First-principles data

Task: estimate the r2SCAN meta-GGA result for Mg2Ag2Au3 in C2/m.
Answer: stiffness matrix element C44 51.7 GPa, stiffness matrix element C55 32.3 GPa, stiffness matrix element C66 48.3 GPa, stiffness matrix element C15 -13.5 GPa, stiffness matrix element C25 -1.5 GPa and stiffness matrix element C35 16.2 GPa

Q: What does r2SCAN+rVV10 give for C24H16N8O12 in P-1, no. 2?
A: The number of 2p electrons per carbon atom in filled states is 2.6, the normalized first moment of the occupied C 2p projected density of states about the VBM is -5.19 eV, the number of 1s electrons per hydrogen atom in filled states is 0.6, the normalized first moment of the occupied H 1s projected density of states about the VBM is -6.14 eV, the number of 2p electrons per oxygen atom in filled states is 4.5 and the normalized first moment of the occupied O 2p projected density of states about the VBM is -3.67 eV.